Simulation summary

r2SCAN+U run on Na2MgCoF7 in Imma finished: effective hole mass parallel to a = 20 m_e
r2SCAN run on In3Mg4Rh2 in C2/m finished: formation enthalpy = -0.38 eV/atom
r2SCAN run on Al12Ti in Im-3 finished: intensity reflection coefficient at 450 nm = 75 %, intensity reflection coefficient at 550 nm = 74 %, intensity reflection coefficient at 633 nm = 74 %, intensity reflection coefficient at 650 nm = 75 %
r2SCAN run on Al2La5 in Ibam finished: intensity reflection coefficient at 450 nm = 64 %, intensity reflection coefficient at 550 nm = 66 %, intensity reflection coefficient at 633 nm = 64 %, intensity reflection coefficient at 650 nm = 64 %
r2SCAN run on Ti2AuAl2 in P4/mbm finished: average Ti Bader charge = 1.15 e, average Au Bader charge = -2.93 e
r2SCAN+rVV10 run on RbAg2VCl8 in P-1 finished: average Rb Bader charge = 0.88 e, average Ag Bader charge = 0.72 e, average V Bader charge = 1.91 e, average Cl Bader charge = -0.53 e
r2SCAN run on Ga2NiPt9 in P4/mmm finished: mean Bader basin volume V_Bader of Ni = 9.9 Å3, mean Bader basin volume V_Bader of Pt = 16.3 Å3, mean Bader basin volume V_Bader of Ga = 10.2 Å3
r2SCAN run on MoRu2Zn in P4/mmm finished: mean Bader basin volume V_Bader of Mo = 12.9 Å3, mean Bader basin volume V_Bader of Ru = 16.1 Å3, mean Bader basin volume V_Bader of Zn = 11.0 Å3